Computed values

* bare, unpassivated NiSi(010) (space group No. 62, Pnma setting, b shortest), surface Ni atom (bonded to 4 Si, and to 2 C of the adsorbate; 0.2 Å above the adsorbate-free surface's top heavy atom) beside intact adsorbed MgCp2, coverage = 0.89/nm2: RPBE ΔSCF on r2SCAN+rVV10 geometries (remark: its lab check passed, but had no case like this; the thin slab distorts; the surface is metastable, as it has a lower form; partly dissociated, with a bond stretched by over 18%; at best metastable, as a reacted form is lower) ΔEB(Ni 2p3/2) relative to the substrate line -0.67 eV